PBEsol gives the neutral point defect V_As (site 4 of 5) in AlAs5Ga4 (#8) (30-site supercell) (remark: doubtful) a net spin moment of the cell of 0.113 μB and a largest spin moment on one atom of 0.013 μB.
LDA gives the (001) rutile molybdenum dioxide surface (5.4 Å thick) a theoretical band gap of 0.00 eV.
mBJ predicts that GeHfO8SiSn (#5) has a mean electron effective mass of 0.45 electron masses.
r2SCAN predicts that the (100) HfN4Zr3 surface (#44) (7.9 Å thick) has a mean distance to the nearest neighbour of 2.165 Å, a distance between the film's outermost nuclei of 6.264 Å and a shortest distance between two atoms of 2.062 Å.
PBE gives the (100) surface of C54 TiSi2 (Fddd) (6.0 Å film) a theoretical band gap of 0.00 eV. Measurements on bulk TiSi2 (face-centred orthorhombic, Fddd) find a band gap of 0 eV (a metal, no gap).
PBE+D3 gives AsGaInN (#156) a theoretical band gap of 0.00 eV.
PBEsol gives the (11-20) surface of CoCu (P-6m2) (4.9 Å film) a net magnetic moment of 0.86 μB per atom.
PBEsol gives HfO8Ti2Zr (#3) a static dielectric constant of 24.3.
PBEsol gives Cd2MgS3TeZn (#6) a volume of 24.9 Å³ per atom.
PBEsol gives the (0001) 1T-Li2MnO2 surface (10.5 Å thick) a surface energy of 0.47 J/m².
SevenNet-0 (machine-learned potential) predicts that Mn3CoB4 (Pm) has a shear modulus (Hill average) of 74.34 GPa, a Young's modulus (Hill average) of 199.3 GPa, a highest zone-centre vibration of the computed cell of 778.4 cm⁻¹, an energy of mixing from CoB and MnB in the Pnma structure of 21.56 meV/atom, a Poisson's ratio (Hill average) of 0.341 and a longitudinal speed of sound in a polycrystal of 6.714 km/s.
GFN1-xTB (tight binding) predicts that Ge4PbSi2Sn (#82) has a bulk modulus of 69 GPa.
PET-OMAD-S (machine-learned potential) gives CdHgMgTe3 (#44) a lowest optical phonon at the zone centre (negative if imaginary) of 19.27 cm⁻¹.
PBE predicts that the neutral point defect V_W in scheelite strontium tungstate (pure-element reservoirs, 24-atom supercell) (remark: doubtful) has a formation energy of 17.44 eV.
PBE gives the (110) surface of CdZnTe2 (I-42d) (6.7 Å film) an ionization potential of 5.29 eV.
PBE+D3(BJ) gives the point defect Cd_Ga (site 1 of 3) in Ga3InSSe3 (#156) (3.7% Cd substitution) a lattice constant a of 3.807 Å, a lattice constant c of 15.81 Å, a mean distance from the doped site to its 4 nearest neighbours of 2.612 Å and a change in volume per atom of 0.108 %.
PBE+D3(BJ) gives Mo2S3Se5W2 (#156) a lattice constant a of 3.229 Å and a lattice constant c of 24.98 Å.
PBEsol predicts that the (10-10) GaRhTh surface (#189) (18.4 Å thick) has a density of states within about 0.2 eV of the Fermi level of 0.686 states/eV per atom.
SCAN predicts that the (10-10) 4H-zinc(II) sulfide surface (16.7 Å thick) (remark: doubtful: it includes the strain energy of another functional's geometry) has a surface energy of 0.66 J/m².
HSE06@PBE gives a sheet of SnGeSeTe (Pmc21) (3 layers) a theoretical smallest direct gap of 1.226 eV.
rev-vdW-DF2 predicts that a two-dimensional crystal of GeSe2Sn (#26) (1 monolayer) has a mean distance to the nearest neighbour of 2.623 Å, a height between the outermost atoms of 2.699 Å, a lattice constant a of 4.090 Å and a lattice constant b of 4.389 Å.
PBE gives the (11-20) surface of PtAgCu3 (R3m) (4.1 Å film) a density of states within about 0.2 eV of the Fermi level of 0.651 states/eV per atom.
LDA gives Ga substituting for Ge (next to 6 Co and 3 Ti) in Ti3Co3Ge2Si (P3) (1 in 6) a density of states within about 0.4 eV of the Fermi level of 0.750 states/eV per atom.
PBE predicts that Hf2S3SeSi4Zr2 (#107) has a density of 6.576 g/cm³, a mean distance to the nearest neighbour of 2.621 Å, a lattice constant a of 5.016 Å, a lattice constant c of 16.60 Å, a mean distance from S to its 5 nearest neighbours of 2.745 Å and a mean distance from Se to its 5 nearest neighbours of 2.758 Å.